hexagonal La2O3 (P-3m1, no. 164), interstitial oxygen adjacent to germanium on the lanthanum site, charge +2, spin 1/2, about C1 symmetry, nucleus: La with 7 O at 2.34 to 2.81 Å, 4.78 Å from the atom with the most spin | hybrid DFT (HSE06) (remark: the isotropic part lacks core polarization) | ¹³⁹La isotropic hyperfine coupling constant 6.92 MHz | anisotropic ¹³⁹La hyperfine coupling constant b (A∥ = a + 2b) 1.38 MHz